rev-vdW-DF2 gives the reaction Hf(N(CH3)2)3(NH2)* → Hf(N(CH3)2)3* + NH2* on Hf/N-terminated HfN(100) a Hf-N bond length in the transition state (breaking bond) of 3.63 angstrom, a magnitude of the imaginary vibrational wavenumber at the saddle point, slab kept rigid of 93 1/cm, a q_ads(TS), net Bader charge of -1.08 e and a zero-point vibrational energy correction to the forward reaction barrier of -0.05 eV.